Q: What does DFT (r2SCAN) give for ZnMnAl4Se8 (C2, No. 5)?
A: The rms displacement at 298 K (Al, a) is 0.105 Å, the rms displacement at 298 K (Al, b) is 0.100 Å, the rms displacement at 298 K (Al, c) is 0.103 Å, the rms displacement at 298 K (Se, a) is 0.105 Å, the rms displacement at 298 K (Se, b) is 0.105 Å and the rms displacement at 298 K (Se, c) is 0.103 Å.

Task: estimate the DFT (r2SCAN) result for YCuS2 (P2_12_12_1, No. 19).
Answer: rms displacement at 298 K (S, a) 0.094 Å, rms displacement at 298 K (S, b) 0.088 Å and rms displacement at 298 K (S, c) 0.087 Å

Q: What does DFT (r2SCAN) give for hexagonal perovskite Ba3MgRu2O9?
A: The rms displacement at 298 K (Ba, c) is 0.087 Å, the rms displacement at 298 K (Ba, perpendicular to c) is 0.079 Å, the rms displacement at 298 K (Mg, c) is 0.071 Å, the rms displacement at 298 K (Mg, perpendicular to c) is 0.072 Å, the rms displacement at 298 K (Ru, c) is 0.058 Å and the rms displacement at 298 K (Ru, perpendicular to c) is 0.058 Å.

Task: estimate the DFT (r2SCAN) result for potassium fluorohafnate (C2/c, No. 15).
Answer: rms displacement at 298 K (K, a) 0.129 Å, rms displacement at 298 K (K, b) 0.127 Å, rms displacement at 298 K (K, c) 0.122 Å, rms displacement at 298 K (Hf, a) 0.080 Å, rms displacement at 298 K (Hf, b) 0.093 Å and rms displacement at 298 K (Hf, c) 0.076 Å

Q: What does r2SCAN+rVV10 give for ordered Ba0.2Sr0.8Te (I4/mmm, No. 139)?
A: The rms displacement at 298 K (Ba, c) is 0.114 Å, the rms displacement at 298 K (Ba, perpendicular to c) is 0.103 Å, the rms displacement at 298 K (Sr, c) is 0.110 Å, the rms displacement at 298 K (Sr, perpendicular to c) is 0.115 Å, the rms displacement at 298 K (Te, c) is 0.109 Å and the rms displacement at 298 K (Te, perpendicular to c) is 0.109 Å.

Task: estimate the DFT (r2SCAN) result for ZnAuF6 (P2_1/c, No. 14).
Answer: rms displacement at 298 K (F, a) 0.130 Å, rms displacement at 298 K (F, b) 0.129 Å and rms displacement at 298 K (F, c) 0.131 Å

Q: What does r2SCAN+U give for orthorhombic terbium manganite?
A: The rms displacement at 298 K (Tb, a) is 0.063 Å, the rms displacement at 298 K (Tb, b) is 0.067 Å, the rms displacement at 298 K (Tb, c) is 0.068 Å, the rms displacement at 298 K (Mn, a) is 0.069 Å, the rms displacement at 298 K (Mn, b) is 0.058 Å and the rms displacement at 298 K (Mn, c) is 0.060 Å.

Task: estimate the DFT (r2SCAN) result for Na6CdO4 (P4_2/nmc, No. 137).
Answer: rms displacement at 298 K (Na, c) 0.106 Å, rms displacement at 298 K (Na, perpendicular to c) 0.110 Å, rms displacement at 298 K (Cd, c) 0.103 Å, rms displacement at 298 K (Cd, perpendicular to c) 0.085 Å, rms displacement at 298 K (O, c) 0.095 Å and rms displacement at 298 K (O, perpendicular to c) 0.094 Å